Calculated properties

According to PET-OMat-S (machine-learned potential), MgFePd6 in P4/mmm (+2% biaxial strain in the (001) plane, other dimensions held) has a strain-induced change in total energy of 10.34 meV atom⁻¹ and a mean in-plane stress (negative in compression) of 5.261 GPa. At the PET-OMat-S (machine-learned potential) level, AgBaScSe3 in P21/m, no. 11 (+1.6% biaxial strain in the (001) plane, other dimensions held) shows a strain-induced change in total energy of 3.840 meV atom⁻¹ and a mean in-plane stress (negative in compression) of 1.402 GPa. According to r²SCAN, CdMgSe2 in P3m1, no. 156 (+2.4% shear strain between [11-20] and [1-100]) has a strain-induced change in total energy of 0.767 meV atom⁻¹ and a shear stress τ of 0.371 GPa. According to MACE-MPA-0 (machine-learned potential), a freestanding sheet of Br2CoCrS2 (+2% uniaxial strain along a shortest lattice vector) has a strain-induced change in total energy of 2.720 meV atom⁻¹ and a σ2D (uniaxial, tensile positive) of 1.657 N/m. At the EAM (force field) level, W3Mo2 in Fmmm (+1.5% uniaxial strain along [001], other dimensions held) shows a strain-induced change in total energy of 5.363 meV atom⁻¹ and a stress along the uniaxial loading direction (positive for tension) of 7.125 GPa. According to PET-OMat-S (machine-learned potential), CPbZr3 in Cmcm, no. 63 (-1.6% biaxial strain in the (010) plane) has a strain-induced change in total energy of 4.964 meV atom⁻¹ and a mean in-plane stress (negative in compression) of -2.513 GPa. According to MACE-MPA-0 (machine-learned potential), B2CdO4 in I4/m, no. 87 (-3.6% uniaxial strain along [001], other dimensions held) has a strain-induced change in total energy of 12.80 meV atom⁻¹ and a stress along the uniaxial loading direction (positive for tension) of -10.21 GPa. According to MACE-MPA-0 (machine-learned potential), Au2MnPt9 in P4/mmm, no. 123 (-1.5% biaxial strain in the (100) plane) has a strain-induced change in total energy of 4.479 meV atom⁻¹ and a mean in-plane stress (negative in compression) of -3.161 GPa.